Calculated properties

According to r2SCAN on HSE06 geometries, O-site C complexed with Zr-site Si (C_O–Si_Zr) in monoclinic zirconium(IV) oxide [No. 14] (charge +3, spin 1/2, on the O site with 3 Zr at a mean 2.09 Å, about C1 symmetry, nucleus: Zr with 7 O at 2.05 to 2.46 Å, 3.21 Å from the atom with the most spin) (remark: the isotropic part lacks core polarization; in a test radical the isotropic part was over 25% off the all-electron value) has a ⁹¹Zr dipolar hyperfine term T (A∥ = a_iso + 2T) of -2.65 MHz.